According to DFT-PBEsol, monoclinic AsLi6PS2Se6 [Cm, no. 8] has a directional harmonic mean hole mass ⟨1/m_h*⟩⁻¹ of 0.975 m_0 and an alloy formation enthalpy from the Cm parent compounds Li3PSSe3 and Li3AsSSe3 of 0.348 meV per atom.

At the GAM level, Ba substituting for Cs (site 2 of 2) in CsFeF4 [P4/nmm] (1 in 4) (remark: not the ground state) shows a total spin magnetic moment of the cell of 19 μ_B and a largest atomic spin magnetic moment of 4.101 μ_B.

According to DFT (LDA), orthorhombic NiScSn (100) [Pnma, no. 62] (thickness t = 13.2 Å) has a N(E) within ~0.2 eV of E_F of 0.635 states/eV per atom.

At the DFT-r2SCAN level, tetragonal Al4AsBiP2 [I-4, no. 82] shows an electron effective mass m* of 0.26 m_0.

According to r2SCAN-L, a neutral Ir vacancy (next to 4 Ir and 6 Zn) in SrIr5Zn7 [C2] (26-atom cell, from the pure elements) (remark: doubtful: it includes the strain energy of another functional's geometry) has an E_f of 1.14 eV.

According to DFT (LDA), Zn substituting for Ga in Zr4GaGe7 [C2] (1 in 4) (remark: doubtful: it includes the strain energy of another functional's geometry) has a substitution energy E_sub of 0.44 eV.

At the optPBE-vdW level, Nb incorporated on the W sublattice (Nb_W) in monoclinic calcium tungstate [C2/c, no. 15] (substitution level 1/4) shows a substitution energy E_sub of 0.73 eV.

At the MS-PBEl level, a neutral Hf antisite on the Al site (Hf_Al) (site 2 of 4) in monoclinic Al8HfSc3 [Cm, no. 8] (36-atom cell, chemical potentials of the pure elements) (remark: doubtful: it includes the strain energy of another functional's geometry) shows an E_f of 1.80 eV.

According to r2SCAN+rVV10, a neutral V vacancy (site 1 of 2) in V2WMoTe8 [P3m1] (48-atom cell) has a mean outward NN displacement Δr around the defect of 0.023 Å and a greatest distance moved by any host atom of 0.067 Å.

According to DFT-PBEsol, monoclinic ordered Cs0.5K0.5ScTe2 [C2/m, no. 12] has a heat of formation of -1.23 eV/atom.

According to DFT-HSE06, a nanosheet of MoS5SeTa2 has a N(E) within ~0.4 eV of E_F of 0.472 states/eV per atom.

According to optB88-vdW, cubic IrV3 [Fm-3m, no. 225] has a N(E) within ~0.2 eV of E_F of 0.733 states/eV per atom and a Fermi velocity averaged over the Fermi surface of 2.532 10⁵ m/s.

According to r2SCAN+SOC, the (010) surface of Y5HfP6 [C2/m] (11.7 Å film) has a vacuum work function of 3.22 eV.

At the DFT-r2SCAN level, F incorporated on the C sublattice (F_C) (next to 2 Ta and 4 Ti) in tetragonal C5TaTi4 [I4/m, no. 87] (substitution level 1/15) shows a substitution energy E_sub of -2.66 eV.

At the DFT-HSE06 level, tetragonal CdMg2N2 (110) [I4/mmm, no. 139] (thickness t = 6.6 Å) shows an E_vac − E_CBM of 3.31 eV.

At the r2SCAN+rVV10 level, trigonal Al2CoCuNi (11-20) [P3m1, no. 156] (thickness t = 7.8 Å) shows a N(E) within ~0.2 eV of E_F of 0.668 states/eV per atom.

At the optPBE-vdW level, C incorporated on the N sublattice (C_N) (site 1 of 4) in orthorhombic Al6GaN7 [Imm2, no. 44] (doped with 14.3% carbon) (remark: doubtful) shows a total spin magnetic moment of the cell of 0.247 μ_B and a largest atomic spin magnetic moment of 0.064 μ_B.

According to BEEF-vdW, tetragonal CoLaNiP2 (100) [I-4m2, no. 119] (thickness t = 3.8 Å) has a vacuum work function of 4.67 eV.

According to PET-MAD-S 1.6 (machine-learned potential), Y substituting for Sc in Sc2MoGa5 [I4mm] (1 in 8) has a substitution energy E_sub of 0.20 eV.

According to DFT-r2SCAN, Cu incorporated on the Ag sublattice (Cu_Ag) in orthorhombic AgRh2Y5 [Fmmm, no. 69] (substitution level 1/4) has a substitution energy E_sub of 0.50 eV.

According to DFT (LDA), a (0001) thin film of Rh2Sc3 (roughly 11 Å in thickness, outermost Sc sites occupied by Hf) has a computed E_g of 0.00 eV.

At the BEEF-vdW level, a neutral Au-on-Ag antisite (12-fold site) in Au8Ag3In2 [Cmmm] (26-atom cell, from the pure elements) (remark: doubtful: it includes the strain energy of another functional's geometry) shows an E_f of 0.06 eV.

At the DFT-HSE06 level, Sb substituting for Te (next to 3 Pb and 3 Sn) in Pb3Sn2HgTe6 [P-1] (1 in 18) shows a N(E) within ~0.4 eV of E_F of 0.243 states/eV per atom.

According to DFT-r2SCAN, tetragonal FeHf4Si (101) [P4/mcc, no. 124] (thickness t = 6.1 Å) has an E_surf of 2.10 J/m².

According to SOGGA, cubic platinum(II,IV) oxide (111) [Pm-3n, no. 223] (thickness t = 6.4 Å) has a N(E) within ~0.2 eV of E_F of 0.845 states/eV per atom.

At the DFT-r2SCAN level, Fe incorporated on the Co sublattice (Fe_Co) (next to 8 Ga) in tetragonal Co3Ga2Zn [P4/mmm, no. 123] (substitution level 1/12) (remark: doubtful: it includes the strain energy of another functional's geometry) shows a substitution energy E_sub of 0.75 eV.

According to r2SCAN+rVV10, the (010) surface of Ir2Sn3 [C2/c] (12.0 Å film) has a vacuum work function of 4.33 eV.

According to BLYP, rhombohedral AgCu8 [R-3, no. 148] (remark: doubtful: it includes the strain energy of another functional's geometry) has a heat of formation of 0.09 eV/atom.

According to r2SCAN+SOC, trigonal Al2Ir3Mn (10-10) [P-3m1, no. 164] (thickness t = 3.7 Å) has a N(E) within ~0.2 eV of E_F of 0.919 states/eV per atom, a largest atomic spin magnetic moment of 3.664 μ_B and a largest single-atom μ_orb (magnitude) of 0.073 μ_B.

At the DFT-HSE06 level, a (100) thin film of Sc5Se4Si (approx. thickness: 9 Å, orientation: {310} (parent cubic basis), substitution: Te for outermost Se) (remark: doubtful) shows a vacuum work function of 3.31 eV.

At the MACE-MPA-0 (machine-learned potential) level, trigonal B3InN4 (11-20) [P3m1, no. 156] (thickness t = 4.1 Å) shows an E_surf of 0.39 J/m².

According to DFT-PBEsol, a (10-10) thin film of NTi2Zn (roughly 13 Å in thickness, outermost Ti sites occupied by Zr) has a computed E_g of 0.00 eV.